With PBE+D3(BJ), we obtain for Hf2ZrS5Se in Cm an average interlayer spacing of 5.814 Å. Calculations on the cristobalite-type GeO2 (001) surface in P4_12_12 (5.5 Å thick layer) with PBE yield an E_vac − E_VBM of 8.14 eV. Calculations on the NiCu2 (110) surface in C2/m (4.9 Å thick layer) with PBE yield a specific surface energy of 1.80 J/m². Calculations on a neutral S vacancy (site 1 of 4) in Cd3S2Se in P3m1 (36-atom cell) with PBEsol+D3 yield a computed largest energy gap near the Fermi level of 0.883 eV and a computed electronic gap between occupied and empty levels of 0.883 eV. Calculations on ordered Zn0.25Cd0.75Te in Pm-3m with PET-OMAD-S (machine-learned potential) yield an average volume per atom of 26.0 Å³/atom. With PBEsol, we obtain for Pt2Li3AgH4 in C2 (remark: doubtful: the cell and its end members may not have kept one structure) a mixing energy relative to PtAg2H2 and PtLi2H2 in the Immm structure of 1.009 meV/atom. Calculations on Al2GaB3N3P3 in P31m with PBE+D3(BJ) yield an a-axis lattice constant of 5.493 Å and a lattice constant c of 6.585 Å. With LDA, we obtain for W2Mo2Se7Te in Pm (remark: doubtful) an average electron effective mass of 0.55 m_e. Calculations on TaWS3Te in P3m1 with optB88-vdW yield a single-crystal elastic constant C44 of 10.75 GPa. With PBEsol, we obtain for a two-dimensional (2D) nanosheet of ordered AlTe0.5Se0.5 an average electron effective mass of 0.43 m_e. Calculations on a two-dimensional (2D) nanosheet of PbCdTe2 in P6_3mc (number of layers: 3) with rVV10 (remark: doubtful) yield an E_vac − E_F of 3.14 eV. With r2SCAN, we obtain for AlGaAs2 in P3m1 an average volume per atom of 22.8 Å³/atom.